Computed values

Q: What does r2SCAN+D3(BJ) give for La2GeCl2 (R-3m) (+0.8% biaxial strain in the (0001) plane) (remark: doubtful)?
A: The hole mass (harmonic mean over directions) is 0.877 m_e.

Q: What does PBEsol+D3(BJ) give for As2 Cu3 K1 Rb2 (R$\bar{3}$m)?
A: The hole mass (harmonic mean over directions) is 1.010 m_e.

Q: What does r2SCAN+rVV10 give for S7 Te1 W4 (R3m)?
A: The hole mass (harmonic mean over directions) is 0.788 m_e.

Task: estimate the hybrid DFT (HSE06) result for Cs1 F6 Hg1 In1 (P312) (remark: doubtful: two programs disagree under PBEsol).
Answer: hole mass (harmonic mean over directions) 6.927 m_e

Task: estimate the DFT-PBEsol result for beta-trigermanium tetranitride (P6$_3$/m) (remark: doubtful: two programs disagree under PBEsol).
Answer: hole mass (harmonic mean over directions) 5.619 m_e

Q: What does r2SCAN+D3(BJ) give for Mo2 Se4 Te2 W1 (P3m1) (+3.6% uniaxial strain along [11-20], other dimensions held) (remark: doubtful)?
A: The hole mass (harmonic mean over directions) is 0.879 m_e.

Task: estimate the TASK result for Al7 As2 Sb5 (R3m) (+1% biaxial strain in the (0001) plane).
Answer: hole mass (harmonic mean over directions) 0.297 m_e

Q: What does DFT-PBEsol give for La2NiZnO6 (C2/m) (remark: doubtful)?
A: The hole mass (harmonic mean over directions) is 3.195 m_e.

Task: estimate the SCAN+rVV10 result for Mg3 Pb3 Se2 Te4 (Cm).
Answer: hole mass (harmonic mean over directions) 0.426 m_e

Q: What does rVV10 give for C$_4$H$_5$BrN$_2$O (P$\bar{1}$) (at 2 GPa)?
A: The hole mass (harmonic mean over directions) is 2.451 m_e.

Task: estimate the WC result for Se8 Ti1 Zr3 (P$\bar{4}$3m) (remark: doubtful: the gap is so narrow that the bands may be inverted).
Answer: hole mass (harmonic mean over directions) 0.299 m_e

Task: estimate the DFT (r2SCAN) result for Be2 Cd3 S5 (Imm2).
Answer: hole mass (harmonic mean over directions) 0.503 m_e, shear modulus (Hill average) 28.61 GPa, Young's modulus (Hill average) 75.82 GPa, Poisson's ratio (Hill average) 0.325 and longitudinal speed of sound in a polycrystal 5.130 km/s

Q: What does DFT (r2SCAN) give for arsenic(II) sulfide (C2/c) (at 4.5 GPa)?
A: The hole mass (harmonic mean over directions) is 0.568 m_e.

Task: estimate the DFT (LDA) result for Si2H2Cl4 (P21/c) (remark: doubtful).
Answer: hole mass (harmonic mean over directions) 5.804 m_e

Q: What does optB88-vdW give for SO3 (P21/c) (+6.75% shear strain between [001] and [010])?
A: The hole mass (harmonic mean over directions) is 3.572 m_e.

Task: estimate the LAK result for Hf2 O9 Pb3 Zr1 (Cm) (remark: doubtful).
Answer: hole mass (harmonic mean over directions) 0.877 m_e

Task: estimate the DFT (r2SCAN) result for Cu1 Lu1 O2 (R$\bar{3}$m) (remark: doubtful).
Answer: hole mass (harmonic mean over directions) 2.205 m_e

Task: estimate the rev-vdW-DF2 result for Bi4 S1 Se1 Te4 (Pm).
Answer: hole mass (harmonic mean over directions) 0.188 m_e

Q: What does r2SCAN+D3(BJ) give for C$_6$H$_2$B$_2$Cl$_2$Se$_4$ (P$\bar{1}$) (remark: doubtful)?
A: The hole mass (harmonic mean over directions) is 3.007 m_e.

Task: estimate the DFT (r2SCAN) result for Cd1 In1 Li1 Se3 (Cm) (+1% biaxial strain in the (010) plane) (remark: doubtful).
Answer: hole mass (harmonic mean over directions) 0.466 m_e

Task: estimate the DFT-PBEsol result for Br1 I3 Na2 Sn1 (I4mm) (at 3 GPa) (remark: doubtful: the k-mesh, or the interpolation on it, may be too coarse).
Answer: hole mass (harmonic mean over directions) 0.076 m_e

Task: estimate the DFT (r2SCAN) result for As2 Cs1 O7 V1 (C2) (remark: doubtful).
Answer: hole mass (harmonic mean over directions) 4.641 m_e

Task: estimate the DFT (r2SCAN) result for WAlO4 (C2/m) (+3% biaxial strain in the (100) plane, other dimensions held) (remark: doubtful).
Answer: hole mass (harmonic mean over directions) 7.178 m_e

Q: What does DFT-PBEsol give for Au1 La1 Se2 (Pnnm)?
A: The hole mass (harmonic mean over directions) is 0.639 m_e.

Task: estimate the r2SCAN+rVV10 result for Mg1 Pb1 Se2 (Pmmn).
Answer: hole mass (harmonic mean over directions) 0.233 m_e, shear modulus (Hill average) 12.16 GPa, Young's modulus (Hill average) 31.45 GPa and Poisson's ratio (Hill average) 0.293

Q: What does DFT-PBEsol give for KAg2PCl6 (R3)?
A: The hole mass (harmonic mean over directions) is 2.169 m_e.

Task: estimate the rVV10 result for Cl12 Ni1 Ta2 (P$\bar{1}$) (remark: doubtful).
Answer: hole mass (harmonic mean over directions) 3.615 m_e

Task: estimate the DFT (r2SCAN) result for BeCd6Se5Te2 (R3m).
Answer: hole mass (harmonic mean over directions) 0.317 m_e

Q: What does DFT (r2SCAN) give for La1 Rb1 Se2 (R$\bar{3}$m)?
A: The hole mass (harmonic mean over directions) is 0.677 m_e, the shear modulus (Hill average) is 20.36 GPa, the Young's modulus (Hill average) is 51.03 GPa, the elastic constant C11 is 68.14 GPa and the elastic constant C12 is 20.53 GPa.

Task: estimate the TASK result for A-type lanthanum sesquioxide (+3.6% shear strain between [0001] and [1-100]) (remark: doubtful).
Answer: hole mass (harmonic mean over directions) 1.608 m_e

Q: What does SCAN give for Cd2 S2 Te3 Zn3 (Cm)?
A: The hole mass (harmonic mean over directions) is 0.385 m_e.

Task: estimate the DFT (r2SCAN) result for Pb4 S3 Se2 Zn1 (I4mm) (on the lattice of Pb4CdS3Se2).
Answer: hole mass (harmonic mean over directions) 0.696 m_e